DFT results

Sb2AsS2 [C2/m, no. 12], neutral antimony on the arsenic site, 30-atom supercell / r2SCAN (remark: doubtful: the average over energy may be far from the value at the Fermi level itself, and can even change the other way) / electronic density of states near the Fermi level (within about 0.4 eV): 0.015 states/eV per atom
Cr3Si [Fm-3m, no. 225], molybdenum dopant on a chromium site (next to 4 Cr and 4 Si), 1 out of 24 / PBEsol / electronic density of states near the Fermi level (within about 0.4 eV): 0.957 states/eV per atom / DOS spin polarization near EF: -8.38 % / maximum atom-resolved spin moment: 0.765 μB
Cu2ZrHfSi4 [P4mm, no. 99], neutral interstitial nitrogen atom, 32-atom supercell / WC / electronic density of states near the Fermi level (within about 0.4 eV): 0.298 states/eV per atom
Pt3NiSiGe3 [Pm], Pd substituting for Pt (next to 4 Ge, 4 Pt and 2 Si), 16.7% Pd / WC / electronic density of states near the Fermi level (within about 0.4 eV): 0.292 states/eV per atom
Si4Ge3C [P-43m, no. 215] / GFN1-xTB (tight binding) / electronic density of states near the Fermi level (within about 0.4 eV): 0.169 states/eV per atom / frequency of the highest optical mode at Γ in the computed cell: 428.7 cm^-1 / mixing energy relative to SiC and SiGe in the F-43m structure: 138.4 meV per atom
hcp Ag / SCC-DFTB (tight binding) / electronic density of states near the Fermi level (within about 0.4 eV): 0.334 states/eV per atom
TaIn [Pm-3m] / WC / electronic density of states near the Fermi level (within about 0.4 eV): 1.038 states/eV per atom / ħω_p (directional average): 6.046 eV / direction-averaged resistivity scaling figure of merit (ρ0λ): 7.273 10⁻¹⁶ Ω m²
LiInO [P4/mmm, no. 123], neutral indium on the lithium site, 24-atom supercell / LDA / electronic density of states near the Fermi level (within about 0.4 eV): 0.148 states/eV per atom
Co7Zr4Si6 [Im-3m, no. 229] / LDA / electronic density of states near the Fermi level (within about 0.4 eV): 0.531 states/eV per atom
Nb3Ti7Si6 [P-62m, no. 189] / rVV10 / electronic density of states near the Fermi level (within about 0.4 eV): 0.865 states/eV per atom
InTaScC [P-6m2, no. 187], lead dopant on an indium site (next to 6 In and 6 Sc), 12.5% Pb doping / PBE / electronic density of states near the Fermi level (within about 0.4 eV): 0.335 states/eV per atom
BeAuSb [Cmc2_1, no. 36] / LDA / electronic density of states near the Fermi level (within about 0.4 eV): 0.149 states/eV per atom
WTi3Si8 [C2, no. 5], indium dopant on a silicon site (next to 2 Si and 4 Ti), 1 out of 24 / PW91 / electronic density of states near the Fermi level (within about 0.4 eV): 0.392 states/eV per atom
Ni2YLaC4 [Pmm2, no. 25], neutral lanthanum on the yttrium site, 32-atom supercell / PBE / electronic density of states near the Fermi level (within about 0.4 eV): 0.373 states/eV per atom
AlBSb2 [R3m, no. 160], neutral aluminum vacancy, 28-atom supercell / PBE / electronic density of states near the Fermi level (within about 0.4 eV): 0.201 states/eV per atom
CuCoLaSi2 [I-4m2, no. 119] / LDA / electronic density of states near the Fermi level (within about 0.4 eV): 0.704 states/eV per atom / DOS spin polarization near EF: -23.91 % / maximum atom-resolved spin moment: 0.627 μB
ordered Nb3Al0.5Ga0.5 [Pm-3, no. 200], neutral aluminum on the gallium site, 32-atom supercell / r2SCAN / electronic density of states near the Fermi level (within about 0.4 eV): 1.179 states/eV per atom
CsCl-type CdSr / PBEsol / electronic density of states near the Fermi level (within about 0.4 eV): 0.712 states/eV per atom
Zn2NiCu [P4/mmm, no. 123] / LDA / electronic density of states near the Fermi level (within about 0.4 eV): 0.400 states/eV per atom
Ni5Zr [F-43m, no. 216], cobalt dopant on a nickel site (16-fold site), 1 out of 20 / r2SCAN (remark: doubtful) / electronic density of states near the Fermi level (within about 0.4 eV): 0.786 states/eV per atom / DOS spin polarization near EF: -40.91 % / total spin magnetic moment of the cell: 6.831 μB
Al5Mo [P-1, no. 2] / r2SCAN / electronic density of states near the Fermi level (within about 0.4 eV): 0.231 states/eV per atom
ordered Si1.5Ge0.5C [Pmm2, no. 25] / PBEsol / electronic density of states near the Fermi level (within about 0.4 eV): 0.134 states/eV per atom
MoW2TaS8 [Pmm2, no. 25], arsenic dopant on a sulfur site (next to 2 Ta and 1 W), 1 out of 16 / GFN1-xTB (tight binding) / electronic density of states near the Fermi level (within about 0.4 eV): 0.272 states/eV per atom
MoTiSi2 [Pmn2_1, no. 31], neutral silicon vacancy (next to 3 Mo, 2 Si and 4 Ti), 32-atom supercell / r2SCAN / electronic density of states near the Fermi level (within about 0.4 eV): 0.596 states/eV per atom